Computed values

niobium carbide in P63/mmc, hexagonal (on the lattice of NbN) was studied in PBEsol, where its D(E) averaged from about 0.2 eV below to about 0.2 eV above EF equals 0.528 states/eV per atom.
Within r2SCAN, beta-tin (+3% biaxial strain in the (001) plane) is found to have a D(E) averaged from about 0.2 eV below to about 0.2 eV above EF of 0.469 states/eV per atom, a ⟨vF⟩ of 13.10 10⁵ m/s, a direction-averaged ωp of 9.015 eV, an ab-plane unscreened plasma frequency of 9.290 eV, a ħω_p,c of 8.437 eV and a direction-averaged ρλ of 8.600 10⁻¹⁶ Ω m².